{"formula": "amorphous InGaZnO₄ generated with a cooling rate of 270 K/ps", "case": "O atom (neighbours Ga at 2.06 Å (which has 5 O), Zn at 2.12 Å (4 O), In at 2.22 Å (5 O), In at 2.41 Å (4 O), In at 2.55 Å (5 O); 5.05 Å from the defect) at an O vacancy holding one H (charge 0; as H on metal; the missing O was bonded to 1 In, 1 Ga and 1 Zn; nearest metals Zn at 1.4 Å, Ga at 2.0 Å, In at 3.0 Å, In at 3.2 Å and Ga at 3.3 Å)", "xc": "HSE06 on r2SCAN geometries", "remark": "a learned potential made the glass; it may ionize in a larger cell; this form is never the stable one in HSE06", "local s spin magnetization inside the PAW sphere [electrons]": 0.011, "spin-up minus spin-down p occupancy of the atom's PAW sphere [electrons]": 0.084}